First-principles data

Boltzmann equation in the hybrid HSE06, with Te's mass set to 79 run on tetragonal La2SnTe (space group I41/amd), temperature: 300, grain: 20, mass of: Te, mass: 79.0 (remark: without scattering by electrons; metallic, and in good metals electrons carry most of the heat; the lattice part leaves out scattering by electrons, so may be too high) finished: lattice thermal conductivity along b at 300 K by the Boltzmann equation in HSE06, with one element's mass changed = 16.97 W/(m K), lattice thermal conductivity along c at 300 K by the Boltzmann equation in HSE06, with one element's mass changed = 11.12 W/(m K), mean lattice thermal conductivity in grains of 20 nm at 300 K by the Boltzmann equation in HSE06, with one element's mass changed = 4.22 W/(m K)
Boltzmann equation in the hybrid HSE06, with Cu's mass set to 197 run on monoclinic Ag2CuCoO4 (space group P2/m), temperature: 300, mass of: Cu, mass: 197.0 (remark: without scattering by spins, k-mesh untested) finished: lattice thermal conductivity along b at 300 K by the Boltzmann equation in HSE06, with one element's mass changed = 37.95 W/(m K), lattice thermal conductivity along c at 300 K by the Boltzmann equation in HSE06, with one element's mass changed = 32.20 W/(m K)
Boltzmann equation in the hybrid HSE06, with Cs's mass set to 12 run on orthorhombic CsNiFeF6 (space group Imma), temperature: 300, mass of: Cs, mass: 12.0 (remark: without scattering by spins) finished: lattice thermal conductivity along b at 300 K by the Boltzmann equation in HSE06, with one element's mass changed = 2.09 W/(m K), lattice thermal conductivity along c at 300 K by the Boltzmann equation in HSE06, with one element's mass changed = 1.90 W/(m K)
Boltzmann equation in the hybrid HSE06, with Si's mass set to 87.5 run on cubic Er4Si3 (space group I-43d), temperature: 300, mass of: Si, mass: 87.5 (remark: without scattering by electrons; metallic, and in good metals electrons carry most of the heat; the lattice part leaves out scattering by electrons, so may be too high) finished: lattice thermal conductivity along b at 300 K by the Boltzmann equation in HSE06, with one element's mass changed = 3.34 W/(m K), lattice thermal conductivity along c at 300 K by the Boltzmann equation in HSE06, with one element's mass changed = 3.34 W/(m K)
Boltzmann equation in the hybrid HSE06, with S's mass set to 89 run on rhombohedral Y2NS (space group R-3m), temperature: 300, mass of: S, mass: 89.0 (remark: without scattering by electrons; metallic, and in good metals electrons carry most of the heat; the lattice part leaves out scattering by electrons, so may be too high) finished: lattice thermal conductivity along b at 300 K by the Boltzmann equation in HSE06, with one element's mass changed = 15.68 W/(m K), lattice thermal conductivity along c at 300 K by the Boltzmann equation in HSE06, with one element's mass changed = 22.29 W/(m K)
Boltzmann equation in the hybrid HSE06, with Gd's mass set to 56 run on rhombohedral GdCuO2 (space group R-3m), temperature: 300, mass of: Gd, mass: 56.0 (remark: without scattering by spins) finished: lattice thermal conductivity along b at 300 K by the Boltzmann equation in HSE06, with one element's mass changed = 19.89 W/(m K), lattice thermal conductivity along c at 300 K by the Boltzmann equation in HSE06, with one element's mass changed = 30.50 W/(m K)
Boltzmann equation in the hybrid HSE06, with V's mass set to 24.3 run on Mg4VO5 (space group C2/m), temperature: 300, mass of: V, mass: 24.3 (remark: without scattering by spins) finished: lattice thermal conductivity along b at 300 K by the Boltzmann equation in HSE06, with one element's mass changed = 37.34 W/(m K), lattice thermal conductivity along c at 300 K by the Boltzmann equation in HSE06, with one element's mass changed = 30.55 W/(m K)